Compound & Space group & Functional & ΔE$_{f}$ [eV atom⁻¹] \\
\hline
Rh$_{3}$As$_{2}$ & P2$_{1}$/m & r2SCAN & -0.44 \\
Mn$_{3}$NaI$_{8}$ & R$\bar{3}$m & r2SCAN+U+rVV10 & -0.83 \\
Cu7Ag & P4/mmm & r2SCAN & 0.06 \\
Zn$_{11}$RuHf & C2/m & r2SCAN & -0.12 \\
La4GeSbSe2 & P2/m & r2SCAN+rVV10 & -1.80 \\
In$_{2}$Mg$_{5}$Si$_{2}$ & Cmce & r2SCAN & -0.09 \\
La$_{3}$P$_{2}$Se & P$\bar{3}$m1 & r2SCAN+rVV10 & -2.04 \\
Au$_{7}$Cu$_{5}$Ba & Imm2 & r2SCAN & -0.18 \\
RuGe & Pm$\bar{3}$m & r2SCAN & -0.21 \\
Pb$_{8}$TlO$_{4}$Br$_{9}$ & P4/n & r2SCAN+rVV10 & -1.19 \\
MoIn$_{2}$Ba$_{3}$O$_{9}$ & P$\bar{3}$m1 & r2SCAN & -2.53 \\
Zn$_{9}$Pd$_{2}$Ca & I4$_{1}$/amd & r2SCAN & -0.35 \\
Pd$_{6}$ZrHf & P6$_{3}$/mmc & r2SCAN & -0.87 \\
AgSrAs & P$\bar{6}$2m & r2SCAN & -0.88 \\
BeLuRbF$_{6}$ & P2$_{1}$/m & r2SCAN & -3.86 \\
MnYLa$_{2}$S$_{5}$ & Cmc2$_{1}$ & r2SCAN & -2.16 \\